{"compound": "ZnO", "space_group": "F-43m", "method": "HSE06 with spin-orbit coupling where it matters, over all directions", "electron band mass [mₑ]": 0.25, "expt.": "ZnO (P63mc): electron mass 0.28 m_e (density-of-states)"}
{"compound": "CoB", "space_group": "Pnma", "method": "r2SCAN", "modulus of elasticity in shear [GPa]": 165.1, "elastic modulus (E) [GPa]": 424}
{"compound": "triclinic ordered Ga2Te1.75Se1.25", "space_group": "P1, triclinic", "method": "r2SCAN+rVV10", "enthalpy of formation [eV/atom]": -0.5}
{"compound": "orthorhombic CsMg2BiSe", "space_group": "Cmcm, orthorhombic", "method": "r2SCAN+rVV10", "bulk modulus B [GPa]": 22}
{"compound": "Li3Zr8N12", "space_group": "Cmmm", "method": "r2SCAN", "ρ [g/cm3]": 5.41, "energy relative to the most stable decomposition products [meV/atom]": 76, "cohesive energy [eV/atom]": 6.31, "density of states at the Fermi level [per eV per atom]": 0.28}
{"compound": "orthorhombic manganese silicon nitride", "space_group": "Pna2_1, orthorhombic", "method": "r2SCAN", "phonon MFP at 50% of cumulative κL at 300 K from the Boltzmann transport equation with r2SCAN [nm]": 496.1, "four-phonon scattering fraction for heat-carrying modes at 300 K from the Boltzmann transport equation with r2SCAN [%]": 4.9, "lattice thermal conductivity enhancement on isotopic purification at 300 K (r2SCAN) [%]": 0.2}
{"compound": "tetragonal ordered Mg0.5Zn0.5S", "space_group": "I-42d, tetragonal", "system": "temperature: 300, mass of: Zn, mass: 24.3", "method": "Boltzmann equation in r2SCAN, with Zn's mass set to 24.3", "off-diagonal share of the phonon thermal conductivity at 300 K from r2SCAN Boltzmann transport with one atomic species assigned a different mass [%]": 1.39, "four-phonon contribution to the total scattering rate of heat-carrying phonons at 300 K with one element's mass modified (BTE, r2SCAN) [%]": 12.6, "phonon mean free path at 50% cumulative lattice thermal conductivity at 300 K (BTE, r2SCAN, one element's mass changed) [nm]": 104.1, "lattice thermal conductivity along the a axis at 300 K from the Boltzmann transport equation in r2SCAN with the atomic mass of one element changed [W/mK]": 30.92, "r2SCAN lattice thermal conductivity κ_lat in the b direction at 300 K from the Boltzmann transport equation with one element's mass altered [W/mK]": 30.92, "r²SCAN Boltzmann transport lattice thermal conductivity κ_lat along c at 300 K with an artificial mass for one element [W/mK]": 31.96}
{"compound": "orthorhombic PdGeSe", "space_group": "Pca2_1, orthorhombic", "method": "r2SCAN", "magnetic moment per atom [Bohr magnetons per atom]": 0.0}
{"compound": "rhombohedral Li6SnGeSb6Te14", "space_group": "R3, rhombohedral", "method": "r2SCAN", "calculated Eg [eV]": 0.8}
{"compound": "rhombohedral Ge2TeI2", "space_group": "R-3m, rhombohedral", "system": "carriers: both", "method": "HSE06", "minimum vertical separation between the two lowest conduction bands near the CBM (HSE06) [eV]": 0.22, "minimum vertical separation between the two lowest conduction bands near the CBM (HSE06, up to 5 eV) [eV]": 0.22, "mh* in the lightest direction (HSE06) [mₑ]": 0.36, "HSE06-calculated hole mass mh along the highest-mass direction [mₑ]": 1.63, "valence-band DOS effective mass md* from HSE06 [mₑ]": 0.52, "assured hole density-of-states effective mass (HSE06) [mₑ]": 0.52}
{"compound": "monoclinic LaBi3Te6", "space_group": "C2/m, monoclinic", "system": "(1 3 1) surface", "method": "r2SCAN", "surface energy γ [J m⁻²]": 0.2}
{"compound": "K6Mg3As4S13", "space_group": "R3c", "system": "temperature: 300", "method": "r2SCAN", "maximum directional lattice thermal conductivity at 300 K from the Boltzmann transport equation with r2SCAN [W/mK]": 0.49, "isotopically pure average lattice thermal conductivity at 300 K (r2SCAN, BTE) [W/mK]": 0.45, "four-phonon scattering fraction for heat-carrying modes at 300 K from the Boltzmann transport equation with r2SCAN [%]": 16.9, "phonon MFP at 50% of cumulative κL at 300 K from the Boltzmann transport equation with r2SCAN [nm]": 20.4, "κ_lat along the a axis at 300 K from the phonon Boltzmann equation in r2SCAN [W/mK]": 0.43, "κL along b at 300 K (r2SCAN, phonon BTE) [W/mK]": 0.43}
{"compound": "tetragonal BaCd3Sn4P8", "space_group": "P-4, tetragonal", "method": "r2SCAN", "Eg(r2SCAN)/⟨me*⟩ [eV/mₑ]": 6.1}
{"compound": "orthorhombic Zr5CuAlTe2", "space_group": "Cmc2_1, orthorhombic", "method": "r2SCAN+rVV10", "mean atomic volume [Å3/atom]": 21}
{"compound": "rhombohedral Bi7Te", "space_group": "R-3m, rhombohedral", "method": "r2SCAN+rVV10", "enthalpy of formation [eV/atom]": 0.0}
{"compound": "hexagonal AgScTe2", "space_group": "P6_3mc, hexagonal", "system": "temperature: 900, bands: hse06, carriers: electrons, doping: 19", "method": "r2SCAN's bands fitted to HSE06's (with spin-orbit coupling)", "band gap used in the calculation (HSE06 with spin-orbit coupling) [eV]": 0.82}